Task: estimate the r2SCAN meta-GGA result for Be3Ru/a-Al2O3 (remark: a learned potential made the glass; this method failed a lab check: effective work function on HfO₂).
Answer: effective gate work function φ_m,eff 3.85 eV

Q: What does r2SCAN meta-GGA give for Ca3Ba/a-HfSiO4 (remark: a learned potential made the glass; this method failed a lab check: effective work function on HfO₂)?
A: The effective gate work function φ_m,eff is 3.67 eV.

Task: estimate the r2SCAN meta-GGA result for PtSr/a-HfO2 (remark: a learned potential made the glass; this method failed a lab check: effective work function on HfO₂).
Answer: effective gate work function φ_m,eff 3.44 eV

Task: estimate the r2SCAN meta-GGA result for W3N/a-HfSiO4 (remark: a learned potential made the glass; this method failed a lab check: effective work function on HfO₂).
Answer: effective gate work function φ_m,eff 4.32 eV

Q: What does r2SCAN meta-GGA give for Hf3Nb on amorphous SiO2 (remark: a learned potential made the glass)?
A: The effective gate work function φ_m,eff is 3.74 eV, the Φ_m of the separated electrode is 3.52 eV and the work per unit area to separate the interface without relaxation is 2.90 J m⁻².

Task: estimate the r2SCAN meta-GGA result for MoZr/a-SiO2 (remark: a learned potential made the glass).
Answer: effective gate work function φ_m,eff 3.58 eV, Φ_m of the separated electrode 3.33 eV and work per unit area to separate the interface without relaxation 2.29 J m⁻²

Task: estimate the r2SCAN meta-GGA result for MgTa/a-HfO2 (remark: a learned potential made the glass; this method failed a lab check: effective work function on HfO₂).
Answer: effective gate work function φ_m,eff 3.24 eV

Task: estimate the r2SCAN meta-GGA result for InMo on amorphous SiO2 (remark: a learned potential made the glass).
Answer: effective gate work function φ_m,eff 4.24 eV, Φ_m of the separated electrode 4.22 eV and work per unit area to separate the interface without relaxation 0.077 J m⁻²

Task: estimate the r2SCAN meta-GGA result for Mn3Hf/a-SiO2 (remark: a learned potential made the glass).
Answer: effective gate work function φ_m,eff 3.94 eV, Φ_m of the separated electrode 3.59 eV and work per unit area to separate the interface without relaxation 2.48 J m⁻²

Q: What does r2SCAN meta-GGA give for PbSi3 on amorphous ZrO2 (remark: a learned potential made the glass; this method failed a lab check: effective work function on HfO₂)?
A: The effective gate work function φ_m,eff is 4.01 eV.

Q: What does r2SCAN meta-GGA give for Ni3Sc/a-HfO2 (remark: a learned potential made the glass; this method failed a lab check: effective work function on HfO₂)?
A: The effective gate work function φ_m,eff is 3.87 eV.

Q: What does r2SCAN meta-GGA give for AuCo/a-ZrO2 (remark: a learned potential made the glass; this method failed a lab check: effective work function on HfO₂)?
A: The effective gate work function φ_m,eff is 4.72 eV.

Q: What does r2SCAN meta-GGA give for Bi3Au on amorphous Al2O3 (remark: a learned potential made the glass; this method failed a lab check: effective work function on HfO₂)?
A: The effective gate work function φ_m,eff is 4.44 eV.

Task: estimate the r2SCAN meta-GGA result for Nb3Mg/a-SiO2 (remark: a learned potential made the glass).
Answer: effective gate work function φ_m,eff 3.33 eV, Φ_m of the separated electrode 3.37 eV and work per unit area to separate the interface without relaxation 1.58 J m⁻²

Q: What does r2SCAN meta-GGA give for Hf3Ta/a-SiO2 (remark: a learned potential made the glass)?
A: The effective gate work function φ_m,eff is 3.71 eV, the Φ_m of the separated electrode is 3.43 eV and the work per unit area to separate the interface without relaxation is 3.55 J m⁻².

Q: What does r2SCAN meta-GGA give for Ru3Au on amorphous SiO2 (remark: a learned potential made the glass)?
A: The effective gate work function φ_m,eff is 4.54 eV, the Φ_m of the separated electrode is 4.76 eV and the work per unit area to separate the interface without relaxation is 0.377 J m⁻².